Within r2SCAN+rVV10, a freestanding HfO2 membrane with (010) faces and 6 cation layers, derived from the polar oIII polymorph (Pca2_1) (polar axis c, bare 2×1 supercell (53 Å²), 2 Gd_Hf and 1 V_O in the middle layers) (remark: not checked against measurements; includes the doped film's leaving its phase) is found to have an energy to dissolve cubic bixbyite Gd2O3 in the host and precipitate monoclinic HfO2 of -0.454 eV per Gd.